Computed values

zinc-blende GeSi in F-43m, Cd on Ge's site by G₀W₀@r2SCAN + r2SCAN relaxation energies (remark: a charge may not be stable; not converged with the cell's size; not checked against measurements) => (-1/-2) CTL above the VBM 0.76 eV